According to HSE06 on r²SCAN geometries, bulk AlN (P63mc) in which arsenic occupies 2.78% of the nitrogen positions (impurity density 1.3×10²¹ cm⁻³) (neutral dopants in a periodic supercell, undoped r2SCAN lattice parameters, without SOC) (remark: not checked against measurements; the valence band edge is ill-defined) has a calculated average energy of the lowest dopant band in the gap above the VB edge of 0.65 eV, a calculated lowest in-gap impurity band, lower edge relative to the valence band maximum of 0.59 eV, a calculated lowest gap impurity band, upper edge above the VBM of 0.86 eV, an occupancy of the lowest in-gap impurity band of 100 %, a share on As of the lowest impurity band in the gap of 41 % and an As-neighbor fraction of the lowest IB in the gap of 16 %.

According to LAK on r²SCAN geometries, 4H-SiC (P63mc) doped with magnesium to 3.0×10²¹ cm⁻³ (6.25% of the carbon sites) (periodic array of neutral dopants, site beside 4 Si (quasi-cubic), at the undoped r2SCAN lattice, site symmetry 1, no spin-orbit coupling) (remark: not checked against measurements; the structure may be peculiar to so small a cell; another form is close in energy, and other methods may prefer it) has a calculated average energy of the lowest dopant band in the gap above the VB edge of 1.08 eV, a calculated lowest in-gap impurity band, lower edge relative to the valence band maximum of 0.50 eV, a calculated lowest gap impurity band, upper edge above the VBM of 1.51 eV, an occupancy of the lowest in-gap impurity band of 100 %, a share on Mg of the lowest impurity band in the gap of 5 % and a Mg-neighbor fraction of the lowest IB in the gap of 51 %.

According to HSE06 on r²SCAN geometries, Se-substituted In2O3 (Ia-3, 3.12% of In atoms replaced, dopant density 9.5×10²⁰ cm⁻³) (charge-neutral periodic doping, site bonded to 6 oxygen atoms, cell fixed to the undoped r2SCAN lattice, dopant site symmetry 1, no spin-orbit interaction) (remark: not checked against measurements; another form is close in energy, and other methods may prefer it) has a calculated average energy of the lowest dopant band in the gap above the VB edge of 0.07 eV, a calculated lowest in-gap impurity band, lower edge relative to the valence band maximum of 0.04 eV, a calculated lowest gap impurity band, upper edge above the VBM of 0.10 eV, an occupancy of the lowest in-gap impurity band of 100 %, a share on Se of the lowest impurity band in the gap of 0.0 % and a Se-neighbor fraction of the lowest IB in the gap of 23 %.